Simulation summary

With HSE06, we obtain for the (100) surface of tetragonal AgIn<sub>2</sub>Sn<sub>2</sub> [I4mm] (t<sub>film</sub> = 13.0 Å) a mean density of states in a window of roughly ±0.2 eV centred on E<sub>F</sub> of 0.394 states/eV per atom.
Calculations on monoclinic Ca<sub>2</sub>Pd<sub>6</sub>Sb [C2/m] with r²SCAN+rVV10 yield a mean density of states in a window of roughly ±0.2 eV centred on E<sub>F</sub> of 0.452 states/eV per atom.
Calculations on the (110) surface of cubic Mn<sub>2</sub>IrAl [F-43m] (t<sub>film</sub> = 6.2 Å) with r²SCAN+rVV10 yield a mean density of states in a window of roughly ±0.2 eV centred on E<sub>F</sub> of 0.395 states/eV per atom, a spin polarization ratio near the Fermi energy of -8.97 % and a maximum local spin moment of 4.139 Bohr magnetons.
With PBEsol, we obtain for the (110) surface of cubic Y<sub>2</sub>ZnIn [Fm-3m] (t<sub>film</sub> = 12.8 Å) (remark: doubtful) a mean density of states in a window of roughly ±0.2 eV centred on E<sub>F</sub> of 1.009 states/eV per atom.